DFT results

(100) YScInN$_{3}$ surface (No. 129), 9.9 Å thick
functional: HSE06 hybrid DFT
remark: doubtful: it includes the strain energy of another functional's geometry
E$_{surf}$: 2.09 J/m^2

(11-20) YAuO$_{2}$ surface (No. 166), 12.4 Å thick
functional: SG4
CBM depth below vacuum: 1.75 eV

(100) TaCo$_{2}$B$_{4}$ surface (No. 71), 7.6 Å thick
functional: optB86b-vdW
density of states within about 0.2 eV of the Fermi energy: 0.511 states/eV per atom

MgAu$_{6}$Zn$_{5}$ (No. 12), neutral carbon in an interstitial position, 24-atom simulation cell, with respect to the elemental phases
functional: DFT (PBEsol)
formation energy: 3.80 eV

MgRhGa (No. 157), neutral missing rhodium atom (next to 6 Ga and 3 Mg), cell size N$_{atoms}$ = 27
functional: HSE06 hybrid DFT
density of states within about 0.4 eV of the Fermi energy: 0.277 states/eV per atom

ZnGa$_{3}$Al$_{12}$ (No. 123), neutral missing aluminum atom (site 4 of 5), cell size N$_{atoms}$ = 32
functional: DFT (PBEsol)
density of states within about 0.4 eV of the Fermi energy: 0.409 states/eV per atom

In$_{5}$AlPSb$_{5}$ (No. 1), neutral missing indium atom (site 5 of 5), 36-atom simulation cell, with respect to the elemental phases
functional: r2SCAN meta-GGA
remark: doubtful
formation energy: 2.42 eV

Ti5Nb3CN7 (Cm), W substituting for Nb (site 2 of 2), 1 in 6
functional: DFT (PBEsol)
density of states within about 0.4 eV of the Fermi energy: 0.404 states/eV per atom